CuIr₂La₂(001) surface (space group Immm) by RPBE -> RPBE adsorption energy of OH -1.70 eV, RPBE adsorption energy of OOH 1.42 eV, ΔE_OH* − ΔE_OOH* calculated with RPBE -3.112 eV
Bi₃In₃La₂(112) surface (space group Pmmm) by RPBE -> RPBE adsorption energy of OH -0.85 eV, energy of adsorption of H minus that of OH using the Hammer–Hansen–Nørskov revised PBE (RPBE) functional 1.08 eV
In2Ti5N3 (space group R-3m), (0001) surface, slab: large by RPBE -> RPBE adsorption energy of OH -2.321 eV
Pd₅HfSi (space group P4/mmm) by RPBE -> RPBE adsorption energy of OH -0.96 eV, energy of adsorption of H minus that of OH using the Hammer–Hansen–Nørskov revised PBE (RPBE) functional 0.64 eV
pyrochlore V₂Y₂O₇(111) surface by RPBE -> RPBE adsorption energy of OH -0.42 eV, RPBE adsorption energy of OOH 2.89 eV, ΔE_OH* − ΔE_OOH* calculated with RPBE -3.309 eV
Ta2AlC MAX phase (space group P63/mmc), (0001) surface, slab: large by RPBE -> RPBE adsorption energy of OH -1.508 eV
Ir₂MgB₂(111) surface (space group Fddd) by RPBE -> RPBE adsorption energy of OH -0.69 eV, RPBE adsorption energy of OOH 2.88 eV, ΔE_OH* − ΔE_OOH* calculated with RPBE -3.571 eV